When a Zn atom (bonded to 4 O; 3.81 Å from the defect) at an O vacancy holding one H (charge -1; as H on metal; the missing O was bonded to 1 Ga and 2 Zn; nearest metals Ga at 1.8 Å, Zn at 2.0 Å, Zn at 2.7 Å, Ga at 3.0 Å and Ga at 3.3 Å) in melt-quenched amorphous InGaZnO$_{4}$ (quench rate 3 K/ps) is calculated with DFT-r2SCAN (remark: such values missed their lab check; a learned potential made the glass; metals trap two of the electrons, and in HSE06 such forms are almost never as stable as charge +1; includes a lasting rearrangement of the glass), the ⁶⁷Zn C_Q is 29.8 MHz and the electric-field-gradient (EFG) asymmetry η is 0.48.